Simulation summary

Formula & Symmetry & Case & Method & Remark & Result \\
\hline
T′-La$_2$CuO$_4$ & I4/mmm, #139 & Au replacing Cu (AuCu), substituted fraction x = 1/5 & PBEsol+DMFT & - & largest local d moment surviving at long times in the paramagnet 0.068 Bohr magnetons; max. d-shell μ$_{inst}$ 0.598 Bohr magnetons \\
blossite (Cu$_2$V$_2$O$_7$) & - & (010) surface, film 15.2 angstroms in thickness & PBEsol+DMFT & not the ground state & largest local d moment surviving at long times in the paramagnet 0.919 Bohr magnetons; max. d-shell μ$_{inst}$ 0.981 Bohr magnetons \\
RuCo2Ni2Al5 & Cm & - & PBEsol+DMFT & - & largest local d moment surviving at long times in the paramagnet 0.474 Bohr magnetons; max. d-shell μ$_{inst}$ 1.368 Bohr magnetons; quasiparticle mass enhancement factor m*/m$_b$ 1.533 \\
WVO$_4$ & P-42$_1$m, #113 & - & PBEsol+DMFT & - & largest local d moment surviving at long times in the paramagnet 0.497 Bohr magnetons; max. d-shell μ$_{inst}$ 1.648 Bohr magnetons \\
MnGe$_2$ & Fmmm, #69 & - & PBEsol+DMFT & - & largest local d moment surviving at long times in the paramagnet 1.246 Bohr magnetons; max. d-shell μ$_{inst}$ 2.222 Bohr magnetons; quasiparticle mass enhancement factor m*/m$_b$ 3.595 \\
CrIr$_3$ & Pm-3m, #221 & - & PBEsol+DMFT & - & largest local d moment surviving at long times in the paramagnet 1.112 Bohr magnetons; max. d-shell μ$_{inst}$ 2.312 Bohr magnetons \\
NiCu2 & P-3m1 & (0001) surface, 12.2 Å film & PBEsol+DMFT & - & largest local d moment surviving at long times in the paramagnet 0.220 Bohr magnetons; max. d-shell μ$_{inst}$ 0.990 Bohr magnetons; quasiparticle mass enhancement factor m*/m$_b$ 1.759 \\
L21 MnCo$_2$Ge & - & Au replacing Ge (AuGe), substituted fraction x = 1/8 & PBEsol+DMFT & - & largest local d moment surviving at long times in the paramagnet 3.469 Bohr magnetons; max. d-shell μ$_{inst}$ 3.638 Bohr magnetons \\
Fe$_9$Se$_7$S & F-43m, #216 & - & PBEsol+DMFT & - & largest local d moment surviving at long times in the paramagnet 1.894 Bohr magnetons; max. d-shell μ$_{inst}$ 2.381 Bohr magnetons; quasiparticle mass enhancement factor m*/m$_b$ 4.241 \\
V$_3$Te$_2$ & I4/mmm, #139 & - & PBEsol+DMFT & - & largest local d moment surviving at long times in the paramagnet 0.229 Bohr magnetons; max. d-shell μ$_{inst}$ 1.937 Bohr magnetons; quasiparticle mass enhancement factor m*/m$_b$ 1.298 \\
CaRhSb$_2$ & R3m, #160 & - & PBEsol+DMFT & - & largest local d moment surviving at long times in the paramagnet 0.024 Bohr magnetons; max. d-shell μ$_{inst}$ 1.114 Bohr magnetons; quasiparticle mass enhancement factor m*/m$_b$ 1.025 \\
Hf$_2$MoGa$_5$ & I4/mmm, #139 & - & PBEsol+DMFT & - & largest local d moment surviving at long times in the paramagnet 0.181 Bohr magnetons; max. d-shell μ$_{inst}$ 1.726 Bohr magnetons \\
Cs$_2$LiCrI$_6$ & P-3m1, #164 & neutral vacant Cs site (VCs), cell size N$_{atoms}$ = 30 & PBEsol+DMFT & - & largest local d moment surviving at long times in the paramagnet 3.437 Bohr magnetons; max. d-shell μ$_{inst}$ 3.626 Bohr magnetons \\
W$_4$Ru$_3$Ni & Fmmm, #69 & - & PBEsol+DMFT & - & largest local d moment surviving at long times in the paramagnet 0.060 Bohr magnetons; max. d-shell μ$_{inst}$ 1.531 Bohr magnetons; quasiparticle mass enhancement factor m*/m$_b$ 1.095 \\
ErMn2Si2 & I4/mmm & (100) surface, 3.8 Å film & PBEsol+DMFT & - & largest local d moment surviving at long times in the paramagnet 2.823 Bohr magnetons; max. d-shell μ$_{inst}$ 3.144 Bohr magnetons \\
cubic BaFeO$_3$ & Pm-3m, #221 & - & PBEsol+DMFT & - & largest local d moment surviving at long times in the paramagnet 3.811 Bohr magnetons; max. d-shell μ$_{inst}$ 3.967 Bohr magnetons \\
T′-type La$_3$Ni$_2$O$_6$ & - & - & PBEsol+DMFT & - & largest local d moment surviving at long times in the paramagnet 1.415 Bohr magnetons; max. d-shell μ$_{inst}$ 1.618 Bohr magnetons \\
L21 MnCo$_2$Al & - & Ni replacing Co (NiCo), 25% Ni-doped & PBEsol+DMFT & - & largest local d moment surviving at long times in the paramagnet 3.286 Bohr magnetons; max. d-shell μ$_{inst}$ 3.497 Bohr magnetons \\
Ta$_3$Ru$_4$Cu & Pmmm, #47 & - & PBEsol+DMFT & - & largest local d moment surviving at long times in the paramagnet 0.071 Bohr magnetons; max. d-shell μ$_{inst}$ 1.497 Bohr magnetons \\
Zr2CrIr2CuAl2 & P-4m2 & - & PBEsol+DMFT & - & largest local d moment surviving at long times in the paramagnet 2.939 Bohr magnetons; max. d-shell μ$_{inst}$ 3.306 Bohr magnetons \\
TiVN & P3m1, #156 & - & PBEsol+DMFT & - & largest local d moment surviving at long times in the paramagnet 0.187 Bohr magnetons; max. d-shell μ$_{inst}$ 1.849 Bohr magnetons; quasiparticle mass enhancement factor m*/m$_b$ 1.305 \\
(11-20)-oriented TaNb$_2$VN$_4$ surface & P-6m2, #187 & film 7.2 angstroms in thickness & PBEsol+DMFT & - & largest local d moment surviving at long times in the paramagnet 0.716 Bohr magnetons; max. d-shell μ$_{inst}$ 1.855 Bohr magnetons; quasiparticle mass enhancement factor m*/m$_b$ 1.326 \\
Ru2CoNi & R-3m & (11-20) surface, 3.9 Å film & PBEsol+DMFT & - & largest local d moment surviving at long times in the paramagnet 1.000 Bohr magnetons; max. d-shell μ$_{inst}$ 1.725 Bohr magnetons; quasiparticle mass enhancement factor m*/m$_b$ 2.047 \\
MAX-phase Ti$_2$GaC & - & - & PBEsol+DMFT & - & largest local d moment surviving at long times in the paramagnet 0.041 Bohr magnetons; max. d-shell μ$_{inst}$ 1.549 Bohr magnetons \\
Fe2Ge & I4/mmm & (001) surface, 11.6 Å film & PBEsol+DMFT & - & largest local d moment surviving at long times in the paramagnet 1.954 Bohr magnetons; max. d-shell μ$_{inst}$ 2.397 Bohr magnetons \\
SrHfO$_3$ & R-3c, #167 & vanadium replacing Hf, substituted fraction x = 1/6 & PBEsol+DMFT & - & largest local d moment surviving at long times in the paramagnet 0.994 Bohr magnetons; max. d-shell μ$_{inst}$ 1.529 Bohr magnetons \\
MgRhZn & I4/mmm & (001) surface, 6.8 Å film & PBEsol+DMFT & - & largest local d moment surviving at long times in the paramagnet 0.006 Bohr magnetons; max. d-shell μ$_{inst}$ 0.912 Bohr magnetons; quasiparticle mass enhancement factor m*/m$_b$ 1.042 \\
VMnCoSi & F-43m & - & PBEsol+DMFT & - & largest local d moment surviving at long times in the paramagnet 0.493 Bohr magnetons; max. d-shell μ$_{inst}$ 1.833 Bohr magnetons \\
Ca$_5$MnP$_4$ & Cm, #8 & - & PBEsol+DMFT & not the ground state & largest local d moment surviving at long times in the paramagnet 4.638 Bohr magnetons; max. d-shell μ$_{inst}$ 4.680 Bohr magnetons \\
CoCuIn & Cmcm, #63 & Pt replacing Co (PtCo), substituted fraction x = 1/8 & PBEsol+DMFT & - & largest local d moment surviving at long times in the paramagnet 0.840 Bohr magnetons; max. d-shell μ$_{inst}$ 1.579 Bohr magnetons \\
Co2Pt3Ni & P-3 & neutral Ni vacancy, 36-atom cell & PBEsol+DMFT & - & largest local d moment surviving at long times in the paramagnet 1.585 Bohr magnetons; max. d-shell μ$_{inst}$ 1.901 Bohr magnetons \\
MnFe$_2$C & P2$_1$/c, #14 & - & PBEsol+DMFT & - & largest local d moment surviving at long times in the paramagnet 0.594 Bohr magnetons; max. d-shell μ$_{inst}$ 2.075 Bohr magnetons; quasiparticle mass enhancement factor m*/m$_b$ 1.654 \\